Calculated properties

We ran optB88-vdW//r2SCAN+rVV10 on the reaction MoO2Cl2 → MoO2Cl* + Cl* at a full inhibitor layer of (dimethylamino)trimethylsilane (bound by SiMe3(NMe2) → SiC5H14N* + ½ H2; 1.8 per nm²), less one molecule per cell, on bare Pt(111) surface (A = 1.67 nm² per cell) (remark: not checked against measurements; an unconfirmed saddle) and found that its ETS relative to the separated reactants is -1.70 eV and its shift of the transition-state energy by the inhibitor, inhibited less uninhibited surface, each at its best site is -0.59 eV. We ran DD-PBE0 on HSE06 geometries on the zirconium interstitial in c-silicon (charge 0, spin 1, about C3v symmetry, nucleus: Si with 4 Si at 2.31 to 2.49 Å and 1 Zr at 2.48 Å, 2.48 Å from the atom with the most spin) (remark: the ground state is unsure; not fully relaxed; the isotropic part lacks core polarization) and found that its isotropic hyperfine interaction with the ²⁹Si nucleus is 7.67 MHz and its ²⁹Si anisotropic hyperfine parameter b (with A∥ = a + 2b) is -0.22 MHz. When decohesion between adjacent (100) planes in rhodium aluminide (Pm-3m) (for a stepped cleave in a cell measuring 4.21 by 4.21 Å) is calculated with r²SCAN (remark: not checked against measurements; r2SCAN probably overstates the clean faces' magnetism), the relaxed work of separation W_sep for the lowest-energy structure found with r2SCAN (both surfaces combined) is 4.90 J/m2. We ran GGA-PBEsol on an isolated Rh adatom on Rh(111) biaxially compressed by 3% and found that its closest Rh separation at the energetically most favourable adsorption site is 2.46 angstrom, its vertical distance above the outermost atom of the clean surface, at the minimum-energy site is 1.97 angstrom, its Bader partial charge at the energetically preferred site is 0.04 e, its adatom local spin magnetic moment, magnitude, by Hirshfeld analysis at the energetically most favourable site is 0.00 Bohr magnetons and its energy in the hcp hollow less that in the fcc hollow is 0.059 eV. We ran PBEsol (partly with r2SCAN force constants) + T-matrix and Boltzmann transport on a germanium-for-arsenic substitution in zinc-blende gallium arsenide (q = -1, defect density 1×10²⁰ cm⁻³, without phonon-carrier scattering) (remark: the same calculation in r2SCAN missed its lab check on dopants that give free carriers; the change in the bonds probably reaches beyond the atoms calculated) and found that its κL (300 K, defect mass perturbation only) is 35.9 W/m·K. We ran r²SCAN on an O atom (bonded to 1 In, 1 Ga and 1 Zn; 3.41 Å from the defect) at an O vacancy holding one H (charge -1; as H on metal; the missing O was bonded to 2 In and 1 Ga; nearest metals Ga at 1.6 Å, In at 2.3 Å, Ga at 3.3 Å, In at 3.6 Å and In at 3.7 Å) in reduced-density amorphous InGaZnO4 (ρ = 4.75 g cm⁻³) (remark: not checked against measurements; a learned potential made the glass; metals trap two of the electrons, and in HSE06 such forms are almost never as stable as charge +1; without the cell's charged background, about 0.2 eV higher per unit of positive charge; with the core hole its sign may differ) and found that its O 1s XPS binding energy shift (initial-state approximation) referenced to the mean of all O sites in the defect-free film is -0.26 eV and its initial-state ΔBE(O 1s) vs. the same atom without the defect is -0.62 eV. We ran PBE0-D3(BJ)//ωB97X-D3(BJ) on the electron-attachment-induced fragmentation of vapor-phase GeH3(OH) into GeH2(OH)⁻ and neutral H (remark: not checked against measurements) and found that its thermochemical threshold at 0 K is 1.75 eV. We ran r2SCAN+rVV10//rev-vdW-DF2 on the reaction of IrCl* with H* to form Ir* and HCl* on Si-terminated IrSi(011) (cell with b < a < c) (remark: the same calculation in rev-vdW-DF2 missed its lab check; only an estimate, as no saddle converged) and found that its activation barrier from reactants adsorbed at infinite separation is 1.90 eV. We ran a mean-field microkinetic model on optB88-vdW//rev-vdW-DF2 (worse than guessing on published processes) on thermal ALD of RuAl on Al-terminated RuAl(100) from [RuCl2(CO)3]2, then AlH3(N(CH3)3) (doses: 10 Pa for 2 s then 100 Pa for 10 s, with 5 s purges) (remark: this model missed its lab check; growth from the precursor alone may be false; the model has no sink for the precursor's carbon, so any that stays limits growth; some by-products' volatility is assumed; the cycles deposit an excess of the co-reactant's metal, with solid Al2O3 favoured; the co-reactant alone keeps depositing its own metal) and found that its net Al loading per cycle at T = 300 °C is 1200 atoms/nm² and its net Ru loading per cycle at T = 300 °C is 0.00 atoms/nm². We ran ωB97X-D3(BJ) on gaseous Nb(NtBu)F (name: (tert-butylimido)fluoroniobium) and found that its d(Nb–N) is 1.738 angstrom, its d(Nb–F) is 1.913 angstrom and its bond angle ∠(F–Nb–N) is 120 deg. We ran ωB97M-V/C-PCM//B3LYP-D4 on the aqueous cleavage of the Si-Si bond of SiH2(OH)-SiH2CH3 (a cluster model of carbon-doped silicon) by HF2⁻ (3 further explicit waters, etchant at 1 mol/L, associative path) (remark: this method missed its lab check) and found that its overall free-energy barrier ΔG‡ (25 °C, largest climb from the reactants or any earlier minimum) is 89.1 kJ mol⁻¹ and its log10 of the Eyring rate constant per bond (s⁻¹) at 25 °C and 1 M etchant is -2.8. We ran rev-vdW-DF2//r2SCAN+rVV10 on the reaction Hf(NMe2)4 → HfC8H24N4(H2)* (in which the surface's O-H bond parts, with what it took from the surface in brackets; Hf(NMe2)4 = tetrakis(dimethylamido)hafnium) at a full inhibitor layer of (dimethylamino)trimethylsilane (bound by SiMe3(NMe2) + H* → SiC3H9* + C2H7N; 2.7 per nm²), less one molecule per cell, on amorphous WO3 with 4.1 OH per nm² (a model of tungsten's native oxide) (1.46 nm² cell) (remark: not checked against measurements; an unconfirmed saddle; one patch of a glass that a learned potential made) and found that its ETS relative to the separated reactants is 0.50 eV and its surface reaction barrier starting from the adsorbed state is 1.16 eV. When epitaxial Fe strained to the in-plane lattice of Au(111) is calculated with rev-vdW-DF2 (remark: the same calculation in r2SCAN+rVV10 missed its lab check on wetting), the ΔE per atom for adding monolayer 1 from unstrained bulk metal (< 0 for wetting) is 1.17 eV, the layer 2 addition energy per atom, relative to the equilibrium bulk metal is 0.04 eV, the layer 3 addition energy per atom, relative to the equilibrium bulk metal is 0.54 eV, the areal energy cost of depositing the first monolayer from the bulk metal (negative if favorable) is 2.52 J/m2, the mean adatom binding energy in the first ML, gas-phase atom reference (positive = bound) is 3.87 eV and the E_buried − E_overlayer per film atom, for the first monolayer under the top substrate layer is -0.69 eV. When a Cl atom (in BCl2; bonded to B, and to Ru of the surface) of reacted BCl3 (split into BCl2 (on O and Ru) and Cl (on Ru)) on Ru(0001) with a quarter monolayer of atomic oxygen adsorbed at hcp hollows in a (2×2) arrangement (surface coverage 0.99 nm⁻²) is calculated with RPBE ΔSCF on r2SCAN+rVV10 geometries (remark: not checked against measurements; other products may be lower), the Cl 2p3/2 core-electron binding energy shift (ΔCEBE) relative to Cl bound to B in an isolated BCl3 molecule once the adsorbate-free substrate's work function is added is -2.23 eV. We ran ωB97M-V//ωB97X-D3(BJ) on the process SnCl2(CO)(g) + e⁻ → SnCl(CO)(g) + Cl⁺(g) + 2e⁻ (remark: not checked against measurements) and found that its thermochemical threshold at 0 K is 16.92 eV. We ran scalar-relativistic r2SCAN on a neutral Cu atom interacting with a neutral Nb atom in vacuum (spin treatment: unrestricted, state: lowest found) and found that its expectation value of the total spin-squared operator S² at r = 2.2 Å is 6.04.